| compound | symmetry | system | functional | remark | Hf-177 isotropic HFCC [MHz] | axial part (A∥ − A_iso)/2 of the ¹⁷⁷Hf hyperfine tensor [MHz] |
|---|---|---|---|---|---|---|
| monoclinic HfO2 | P21/c | N on O's site next to Sr on Hf's site, charge +2, spin 1/2, on the O site with 3 Hf at a mean 2.08 Å, about C1 symmetry, nucleus: Hf with 7 O at 2.05 to 2.25 Å and 1 N at 2.91 Å, 2.91 Å from the atom with the most spin | r2SCAN on HSE06 geometries | the isotropic part lacks core polarization | 22.1 | 1.54 |